DFT results

Mg substituting for Y (MgY) in yttrium aluminum garnet (YAG) was studied in r2SCAN with HSE06 band edges (remark: a further charge may be stable; this method missed its lab check), where its most positive stable charge state equals 1 e and its minimum stable charge q<sub>min</sub> equals -1 e. V_O with 2 added F near the a-Al<sub>2</sub>O<sub>3</sub>/a-InGaZnO<sub>4</sub> interface (1.5 Å deep in a-InGaZnO<sub>4</sub>, measured from interface 1) was studied in HSE06 hybrid DFT (remark: one site in one model; a nearby site is lower; a lower state of another sort isn't counted; a lower structure may be missing; not checked against measurements), where its binding energy against dissociation into 2 free F atoms (positive = bound), at E<sub>F</sub> = E<sub>V</sub> of amorphous InGaZnO<sub>4</sub> equals 4.14 eV, its energy required to remove 2 F as free atoms, with E<sub>F</sub> at the mid-gap of amorphous InGaZnO<sub>4</sub> equals 6.77 eV and its E<sub>bind</sub>(2 F) referenced to free atoms, positive for binding, at E<sub>F</sub> = E<sub>C</sub> of a-InGaZnO<sub>4</sub> equals 9.39 eV. The reaction Zr(NMe2)4 → C8H23N4Zr* + H* (by C-H scission; Zr(NMe2)4 = tetrakis(dimethylamido)zirconium) on pristine Ru(0001) (cell footprint 1.01 nm²) was studied in r2SCAN+rVV10 (remark: crowded by its periodic images), where its q<sub>Bader</sub> of the reacting Ru atom at the transition state equals 0.04 e, its q<sub>Bader</sub> of the reacting C atom at the transition state equals 0.23 e and its q<sub>Bader</sub> of the reacting H atom at the transition state equals -0.04 e. Within GGA-PBEsol, Ca,Ta co-doped antipolar orthorhombic Pbca ZrO<sub>2</sub> with 3.12% Ca and 6.25% Ta on the cation sites (relaxed lattice parameters and positions (zero stress), one Zr<sub>29</sub>Ta<sub>2</sub>CaO<sub>64</sub> SQS, no configurational averaging) (remark: not checked against measurements) is found to have a shortest axis of the pseudocubic unit cell of 5.019 Å, an intermediate pseudocubic lattice constant of 5.072 Å and a longest pseudocubic axis of 5.245 Å. The reaction O-[C4H12NSi]* + MoO2Cl2 → O-MoOCl2(O[C4H12NSi])* at a full inhibitor layer of bis(dimethylamino)dimethylsilane (bound by SiMe2(NMe2)2 + H* → SiC4H12N* + C2H7N; 2.3 per nm²), less one molecule per cell, on hydroxylated m-ZrO<sub>2</sub>(-111) with 4.5 bridging OH/nm² (cell footprint 1.33 nm²) was studied in r2SCAN+rVV10, where its q<sub>Bader</sub> of the reacting Si atom at the transition state equals 3.08 e and its q<sub>Bader</sub> of the reacting Mo atom at the transition state equals 2.62 e. Within r2SCAN+rVV10, the reaction As-As + H2O → As-OH + H-As of one molecule with one As-As bond in amorphous As<sub>2</sub>Se<sub>3</sub> network (at one 2.57 Å bond picked for a low transition state and for a low product, with the attacked As bonded to 2 Se and 1 As, and the leaving As to 2 Se and 1 As at angles of 97° and 98° to the bond, at the transition state) (remark: a learned potential made the glass; a higher saddle may lie on the way) is found to have a Bader charge on As at the site of attack of 0.78 e, a partial charge (Bader) on the leaving As of 0.20 e, a net Bader charge on the reacting molecule's O of -1.19 e and a net Bader charge on the transferring H of 0.41 e. gaseous SiFI (name: fluoroiodosilylene) was studied in PBE0-D3(BJ)//ωB97X-D3(BJ), where its vertical ionisation energy (VIE) equals 9.52 eV and its IP_ad equals 9.32 eV. The reaction Ge2H6(g) → GeH3* + GeH3* (dissociative adsorption; GeH3 goes to the Si atom and GeH3 to the P atom) at the two atoms of one dimer (bare Si and bare P) on otherwise hydrogen-terminated Si(001) 2x1 surface (cell cross-section 2.36 nm² parallel to the surface) was studied in HSE06-D3(BJ)//r2SCAN+rVV10 (remark: r2SCAN+rVV10 missed its lab check on barriers), where its ΔE‡ (from the adsorbed state) equals 0.69 eV, its transition state energy with respect to the isolated reactants equals 0.06 eV and its energetic span of the reaction path (largest rise from any state to a later one) equals 0.69 eV.